- MgFe2B2 (I4/mmm): r2SCAN net spin moment 0.0 Bohr magnetons per atom